{"compound": "Gd₂B₅", "space_group": "P2₁/c, no. 14", "method": "DFT (r2SCAN)", "Im ε_inter at ħω = 3 eV": 9.9, "Im ε_inter at ħω = 5 eV": 7.5}
{"compound": "Ni₄ZnB", "space_group": "Immm, no. 71", "method": "DFT (r2SCAN)", "Im ε_inter at ħω = 3 eV": 8.8, "Im ε_inter at ħω = 5 eV": 7.2}
{"compound": "Sc₂ZrSb₃", "space_group": "I4/mmm, no. 139", "method": "r²SCAN+rVV10", "Im ε_inter at ħω = 3 eV": 14, "Im ε_inter at ħω = 5 eV": 8.3}
{"compound": "Nb₄WMo₅", "space_group": "P4/mmm, no. 123", "method": "DFT (r2SCAN)", "Im ε_inter at ħω = 0.5 eV": 43, "Im ε_inter at ħω = 0.75 eV": 34, "Im ε_inter at ħω = 1 eV": 31, "Im ε_inter at ħω = 1.25 eV": 34, "Im ε_inter at ħω = 1.5 eV": 30, "Im ε_inter at ħω = 2 eV": 21}